DFT results

(001) SrYCuFeO5 surface (space group P4/nmm) | r²SCAN+U (remark: may be polar) | surface energy per unit area: 1.04 J/m2
niobium vanadium germanide (Nb2V3Ge) (space group R-3m), (10-14) surface | DFT-PBEsol | surface energy per unit area: 2.67 J/m2
lithium niobium telluride (Li3NbTe4) (space group P-43m), (111) surface | r²SCAN+rVV10 (remark: perhaps lowered by a distortion) | surface energy per unit area: 0.39 J/m2
(11-2) Cs8CrAs14O4 surface (space group C2), ISPIN = 1 | r²SCAN+rVV10 | surface energy per unit area: 0.23 J/m2
(11-20) ZrGeSiO6 surface (space group P312) | DFT (r2SCAN) | surface energy per unit area: 1.50 J/m2
iron nickel silicide (Fe3Ni24Si5) (space group Pm-3m), (100) surface | DFT (r2SCAN) | surface energy per unit area: 2.50 J/m2
(20-25) intermetallic Hf2Mn3Al surface (space group R-3m) | DFT (r2SCAN) | surface energy per unit area: 2.19 J/m2
Au2Ga3Al (space group C2221), (311) surface | DFT (r2SCAN) | surface energy per unit area: 0.90 J/m2
(100) intermetallic Cs3Ba2SrBi3 surface (space group Amm2) | r²SCAN+rVV10 | surface energy per unit area: 0.39 J/m2
(101) BNO4 surface (space group P21) | r²SCAN+rVV10 | surface energy per unit area: 0.11 J/m2
(101) YThCrCoSi4 surface (space group Pmmn) | DFT (r2SCAN) | surface energy per unit area: 1.72 J/m2
(201) α-tellurium dioxide surface (space group P41212) | r²SCAN+rVV10 | surface energy per unit area: 0.66 J/m2